Crystal  Symmetry  Case  Functional  Remark  Surface energy per unit area [J m⁻²]  expt.
stishovite (SiO2)  P4_2/mnm  (100) slab, 10.6 Å film  GGA-PBEsol  doubtful: it includes the strain energy of another functional's geometry  1.29  SiO2 (phase not stated): mean surface energy 0.307 J/m² (silica)
CuInF4(100) slab  C2/m  13.7 Å film  PBE+D4  doubtful: it includes the strain energy of another functional's geometry  0.77  -
AuIn4(110) slab  Ccce  8.6 Å film  MACE-MPA-0 (machine-learned potential)  -  0.47  -
Co2NiAl(100) slab  I4/mmm  3.6 Å film  MEAM (force field)  -  2.13  -